Computed values

amorphous Ga-Zn oxide (Ga:Zn = 1:5), O atom (bonded to 4 Zn at 1.89 to 2.00 Å), defect-free, quenched sample 1 / DFT-r2SCAN (remark: such values missed their lab check; a learned potential made the glass) / quadrupole coupling C_Q of ¹⁷O: -1.30 MHz / field-gradient asymmetry η: 0.16
clean Si(001)-2x1, reaction SiH2Cl2(g) → SiHCl2* + H* (dissociative adsorption) at facing atoms of two dimer rows (bare Si and bare Si), surface cell area 2.36 nm² / r2SCAN+rVV10 (remark: this method missed its lab check on barriers; a state with two lone dangling bonds may have a lower, spin-polarized form) / activation barrier (from the adsorbed state): 0.07 eV / transition-state energy (relative to the separated reactants): -0.33 eV / reverse barrier: 1.86 eV / overall barrier (largest rise from any state to a later one): 0.07 eV
a-InZnO (In:Zn = 1:2), O atom (bonded to 1 In and 3 Zn; 2.93 Å from the defect) at an O vacancy holding two H (charge +2; as one H on metal and a hydroxyl; the missing O was bonded to 2 In and 2 Zn; nearest metals Zn at 1.9 Å, In at 2.0 Å, In at 2.3 Å, Zn at 3.0 Å and Zn at 3.5 Å) / HSE06 on r2SCAN geometries (remark: such values missed their lab check; a learned potential made the glass) / quadrupole coupling C_Q of ¹⁷O: 2.59 MHz
amorphous InGaZnO4 (a-InGaZnO4), Zn atom (bonded to 4 O; 2.67 Å from the defect) at an O vacancy (charge +2; the missing O was bonded to 2 In and 1 Zn; nearest metals Zn at 2.0 Å, In at 2.1 Å, In at 2.3 Å, Zn at 2.7 Å and Zn at 3.1 Å) / LAK on r2SCAN geometries (remark: such values missed their lab check; a learned potential made the glass) / quadrupole coupling C_Q of ⁶⁷Zn: 21.7 MHz
interstitially incorporated O2 molecule in amorphous-phase Ga2O3, at a void-edge site hosting molecular O2 (S = 1) at q = 0, neither O coordinated to a metal / DFT-HSE06 (remark: a learned potential made the glass; not checked against measurements, and a related check on crystals missed; one site in one model) / effective correlation energy U: -0.11 eV
Ti substitution for Si at the Σ11 (113)[1-10] symmetric tilt GB in fluorite CoSi2, substitutional at the most compressed Si site, one solute per 0.94 nm² / DFT-r2SCAN (remark: not checked against measurements; the solute relaxes over 1 Å off that site) / segregation energy from a substitutional site in bulk CoSi2 (negative if bound): -0.29 eV
Ru(0001) surface with a (2×2) quarter-monolayer oxygen overlayer at hcp sites and 4.0 subsequently adsorbed fluorine atoms per nm², removal of one surface atom as RuF(g), surface unit cell of 1.01 nm² / r2SCAN+rVV10 (remark: not checked against measurements; an upper bound) / removal energy (at the easiest site found, with any ligands taken from the surface): 7.44 eV
single Ru adatom on Cu(111) covered by one pseudomorphic Ni layer / transition-state theory on PBEsol (remark: not checked against measurements; the added element's arrangement is assumed; only a scale, as the barrier is under 3 kT) / rate per path of hopping in the easiest direction (250 °C): 2.5e+11 s⁻¹ / rate per path of hopping in the easiest direction (400 °C): 4.3e+11 s⁻¹
freestanding (112)-oriented tetragonal HfO2 (P42/nmc) thin film with a thickness of 8 cation layers, Miller indices refer to a 3.6 × 3.6 × 5.2 Å cell, 2×1 supercell, clean surfaces / PBEsol on r2SCAN+rVV10 geometries (remark: not checked against measurements; it may have no barrier to the lower form; only metastable) / surface energy (mean of both faces): 1.69 J/m2 / energy relative to the bulk monoclinic (P21/c) phase: 613.0 meV per cation / magnitude of the difference between its faces' vacuum levels: 0.00 eV
α-AlF3(01-12) at its fivefold site, ligand transfer F* + Sn(acac)2 → acac* + SnF(acac), which hands acac to a top Al atom (originally bonded to 5 F), 1.92 nm² cell / r2SCAN+rVV10 / zero-point correction to the reaction energy (from the separated reactants to the separated products): 0.01 eV
Ge-alloyed polar Pca2₁ Hf0.25Zr0.75O2 with Ge on 6.25% of cation sites, all stresses relaxed to zero, one SQS model Zr23Hf7Ge2O64, homogeneous (not domain-wall) switching with polar and spacer layers swapped / r2SCAN+rVV10 (remark: the band's highest image may be no saddle; another path to the same state is lower) / volume per cation site (at the transition state): 35.81 Å³ / calculated band gap (at the transition state): 4.63 eV
one Nb atom on free-standing pristine monolayer InSe / HSE06+rVV10 on r2SCAN+rVV10 geometries (remark: not checked against measurements; the highest hop lies on one face, not in the crossing; a lower state that displaces an atom of the sheet isn't counted) / barrier to pass through the sheet from its deepest site: 1.36 eV
gas-phase electron-impact dissociative ionization e + YCl3(PH3) → YCl3⁺ + PH3 + 2e / CCSD(T)//ωB97X-D3(BJ) (remark: not checked against measurements) / thermochemical threshold energy at 0 K: 11.58 eV
wurtzite GaN alloyed with Zn and Si at 8.33% and 8.33% of the cation sites, respectively, (0001) film, εxx = εyy = -2%, single SQS cell (Ga40Zn4Si4N48), single ferroelectric domain / r2SCAN+rVV10 (remark: not checked against measurements) / elastic constant C11: 394 GPa / elastic constant C12: 166 GPa / elastic constant C13: 109 GPa / elastic constant C33: 439 GPa / elastic constant C44: 91 GPa
gas-phase reaction Ag(nacnac) → Ag + nacnac, nacnac: N,N'-dimethyl-2,4-pentanediiminato / a collision-limit estimate on ωB97M(2)//PBE0-D3(BJ) (remark: not checked against measurements) / log10 of an upper bound on the high-pressure rate constant in s⁻¹ (200 °C): -7.3 / log10 of an upper bound on the high-pressure rate constant in s⁻¹ (300 °C): -2.9 / log10 of an upper bound on the high-pressure rate constant in s⁻¹ (400 °C): 0.1
Se vacancy (V_Se) in an unsupported 1T-SnSe2 monolayer / dielectric-dependent range-separated hybrid r2SCAN (remark: depends on the cell's size; such values missed their lab check) / transition level above valence band (0/-2): 2.43 eV / transition level below conduction band (0/-2): -0.06 eV / transition level relative to the vacuum level (0/-2): -4.62 eV
cubic MgAg2Zn (Fm-3m), DFT-r2SCAN optimised crystal structure / PBEsol + Boltzmann transport with a constant mean free path (remark: not checked against measurements) / transverse orbital magnetoresistance Δρ/ρ (averaged over three axes, with field times mean free path at 100 T nm): 0.81 % / transverse orbital magnetoresistance Δρ/ρ (averaged over three axes, with field times mean free path at 1000 T nm): 22 % / longitudinal orbital magnetoresistance Δρ/ρ (averaged over three axes, with field times mean free path at 100 T nm): 0.28 % / longitudinal orbital magnetoresistance Δρ/ρ (averaged over three axes, with field times mean free path at 1000 T nm): 9.9 %
the aqueous cleavage of the Si-O bond of SiF3-OB(OH)3⁻ (a cluster model of borosilicate glass) by HF with H3O⁺, 3 further explicit waters, etchant at 1 mol/L, its parts already together, associative path / ωB97M-V/SMD//B3LYP-D4 (remark: this method missed its lab check) / Gibbs energy barrier at 25 °C (largest rise from the reactants or any minimum reached first): 25.6 kJ/mol / log10 of the Eyring rate per bond in s⁻¹ (25 °C, 1 mol/L of preassociated etchant): 8.3
surface reaction *HCl → *Cl + *H on the Mo(110) surface already carrying 8.0 chlorine atoms per nm², 1.12 nm² surface supercell / harmonic transition-state theory on r2SCAN+rVV10//rev-vdW-DF2 (remark: the same calculation in rev-vdW-DF2 missed its lab check on clean surfaces' barriers; the layer rearranges into a higher form than its reference, and a lower one may exist; the saddle is mainly another motion than the bond's breaking) / log10 of the forward rate constant in s⁻¹ (200 °C): 6.5 / log10 of the forward rate constant in s⁻¹ (300 °C): 7.4 / log10 of the forward rate constant in s⁻¹ (400 °C): 8.0 / log10 of the backward rate constant in s⁻¹ (300 °C, per site at unit coverages): -4.0
the gas-phase ion-pair formation e⁻ + TiCl4(NMe3) → TiCl4⁻ + NMe3⁺ + e⁻ / PBE0-D3(BJ)//ωB97X-D3(BJ) (remark: not checked against measurements) / thermochemical threshold energy at 0 K: 5.43 eV
the aqueous cleavage of the Si-O bond of Si(OH)3-OAl(OH)2(H2O) (a cluster model of a silicate of Al) by H3PO4, 3 further explicit waters, etchant at 1 mol/L, associative path / LC-ωPBE-D3(BJ)/SMD//B3LYP-D4 (remark: this method missed its lab check; the change with temperature is unreliable; the metal has fewer neighbors than in many solids, so may react far more easily than its film; the metal may hold too few waters; forms with a further bridge, which can be much lower, were left out) / log10 of the Eyring rate per bond in s⁻¹ (80 °C, 1 mol/L of etchant): 4.8 / log10 of the Eyring rate per bond in s⁻¹ (160 °C, 1 mol/L of etchant): 4.0
(0001) surface of β-Si3N4 with 6.0 OH and 6.0 NH groups per square nanometre, reaction O-H* + Ru(PhEt)(Et-chd) → O-Ru(Et-chd)(PhEt·H)* (Ru(PhEt)(Et-chd) = (1-ethyl-1,4-cyclohexadiene)(ethylbenzene)ruthenium), 1.50 nm² surface unit cell / optB88-vdW//r2SCAN+rVV10 (remark: not checked against measurements; the slab has a lower form) / reaction energy (from the separated reactants to the adsorbed products): -0.43 eV
CH3CH(CH3)O adsorbed on Ir(111) / optB88-vdW//rev-vdW-DF2 (remark: the same calculation in rev-vdW-DF2 missed its lab check) / formation energy (against CH4(g), H2O(g) and H2(g)): 1.73 eV
bare TiN(100), N atom (bonded to 2 C and Hf, and to Ti of the surface; N-C 1.46 Å, N-Hf 2.10 Å, N-surface Ti 2.39 Å) of intact adsorbed Hf(NMe2)4, coverage 0.86 per nm² / r2SCAN ΔSCF on r2SCAN+rVV10 geometries (remark: its lab check passed, but had no case like this) / initial-state part of the N 1s shift (relative to the substrate's own line): 1.17 eV